DFT results

RuHfSc4 in P4/mmm was studied in r²SCAN, where its states at the Fermi level per eV per atom of its element (Sc 3d) equals 0.78, its states at the Fermi level per eV per atom of its element (Hf 5d) equals 1.06 and its states at the Fermi level per eV per atom of its element (Ru 4d) equals 0.099.